Simulation summary

crystal & symmetry & system & theory & remark & result \\
\hline
NiCo & No. 166 & (11-20)-oriented surface, 3.7 Å film & LDA & - & electronic DOS in a window of about ±0.2 eV centered on the Fermi energy 1.626 states/eV per atom; largest single-site spin moment (m_max) 1.879 μ_B \\
antiperovskite Sc3AlC & Pm-3m & neutral Al-on-C antisite, 40-atom cell & LAK & - & electronic DOS in a window of about ±0.4 eV centered on the Fermi energy 0.357 states/eV per atom \\
AuBe & P213 & Ag substituting for Au, 1 in 16 & r2SCAN & doubtful & electronic DOS in a window of about ±0.4 eV centered on the Fermi energy 0.209 states/eV per atom \\
GaIn₅Sb₃As₃ & No. 8 & - & AM05 & - & E_form -0.15 eV per atom \\
NaO₄I & No. 15 & N_{O} center, 1 in 16 & LAK & - & total magnetic moment per cell 1 μ_B; largest single-site spin moment (m_max) 0.619 μ_B \\
Pb₂OFCl & No. 67 & (110)-oriented surface, 5.3 Å film & PBEsol & - & EA 2.56 eV \\
HfZr3Ti2N6 & Cm & neutral Ti-on-Zr antisite (site 1 of 3), 36-atom cell & PBEsol & - & mean outward relaxation of the nearest neighbours around the defect -0.049 Å; largest host-atom relaxation distance 0.052 Å \\
Zr₃O & No. 167 & neutral Va_{O} center, 32-atom cell & PBE & - & electronic DOS in a window of about ±0.4 eV centered on the Fermi energy 0.672 states/eV per atom \\
PbO & - & two-dimensional crystal & PBE & - & EA 2.01 eV \\
TiZrBiNaO₆ & No. 8 & - & PBEsol & doubtful: it includes the strain energy of another functional's geometry & E_form -2.51 eV per atom \\
BaSrSbVO₆ & No. 6 & - & LDA+U & - & magnetization M 0.07 μ_B/atom \\
ZnMgF₄ & No. 65 & - & SevenNet-l3i5 (machine-learned potential) & - & lowest q = 0 optical phonon frequency ν_opt (minus sign if imaginary) 75.40 cm^-1 \\